compound	space group	case	theory	result
anti-bixbyite Mg$_{3}$N$_{2}$	-	P$_{\mathrm{N}}$ defect, site 8a at 0 0 0	r²SCAN with HSE06 band edges	unpaired-electron count n$_{unp}$ at a net charge of +2 2; unpaired-electron count n$_{unp}$ at a net charge of +1 1; unpaired-electron count n$_{unp}$ at a net charge of 0 0.00
Nb$_{2}$Mn$_{3}$Ni	P6$_{3}$/mmc, #194	(10$\bar{1}$1) facet, terminated by a half layer of Nb, with NbMn beneath	r2SCAN	electron work function 4.2 eV
β-K2SO4-type Ba$_{2}$SiO$_{4}$	-	C$_{\mathrm{O}}$ defect, site 4c at 0.49 0.25 0.58	r²SCAN with HSE06 band edges	(−1/−2) defect level above the top of the valence band 4.43 eV; (−1/−2) defect level below the bottom of the conduction band 1.99 eV
hexagonal La2O3	P-3m1	interstitial La	HSE06	(+4/+3) defect level above the top of the valence band 0.53 eV; (+4/+3) defect level below the bottom of the conduction band 4.75 eV; (+3/+2) defect level above the top of the valence band 4.04 eV; (+3/+2) defect level below the bottom of the conduction band 1.24 eV
C$_{16}$H$_{6}$CoN$_{10}$	P2$_{1}$/c, #14	-	r²SCAN+rVV10	calculated monolayer bandgap E$_{g}$ 1.29 eV; calculated minimum vertical band gap of the free-standing layer 1.34 eV
Rb2Cd(SeO3)2	R-3m	N on O's site, in the growth that favours it most	r²SCAN with HSE06 band edges	midgap formation energy 3.72 eV
pseudocubic Si$_{3}$P$_{4}$	P$\bar{4}$3m, #215	Si$_{\mathrm{P}}$ defect	HSE06	(+1/0) defect level above the top of the valence band 0.50 eV; donor ionization energy (+1/0) 0.52 eV
Sr$_{2}$Bi$_{2}$O$_{5}$	P2$_{1}$/m, #11	H$_{\mathrm{i}}$ defect	r²SCAN with HSE06 band edges	unpaired-electron count n$_{unp}$ at a net charge of +1 0.00; unpaired-electron count n$_{unp}$ at a net charge of 0 1; unpaired-electron count n$_{unp}$ at a net charge of -1 0.00